Calculations on monoclinic HfPt8 (space group C2/m) with MACE-MPA-0 (machine-learned potential) yield an average volume per atom of 16 Å³ per atom.
With r²SCAN+D3(BJ), we obtain for a sheet of monoclinic Bi2Sb2S3Te3 (space group Pm) (2 layers) an average nearest-neighbor distance of 2.788 Å, an out-of-plane distance between the outermost atoms of 17.74 Å and a mean layer spacing of 10.21 Å.
With PBEsol, we obtain for a (010) slab of boron oxide-II (4.6 Å film) a VBM depth below vacuum of 7.8 eV.
Calculations on a (101) slab of tetragonal V4SiSb2 (space group I4/mcm) (6.3 Å film) with r²SCAN yield a vacuum work function of 4.3 eV.
With SCAN+rVV10, we obtain for tetragonal MgIrGe (space group P4/nmm) (remark: doubtful: it includes the strain energy of another functional's geometry) a formation energy per atom of -0.5 eV atom⁻¹.
Calculations on orthorhombic yttrium tantalate (YTaO4) (space group Pmn21) with PBEsol yield an electron band mass of 2.83 m_e.
With HISS, we obtain for the point defect As_{Se} in a sheet of bismuth selenobromide (BiSeBr) (1 in 12) (remark: doubtful) a VBM depth below vacuum of 6.7 eV.
With r²SCAN, we obtain for a (10-10) film of FePt2 (about 13 Å thick) a vacuum work function of 5.1 eV.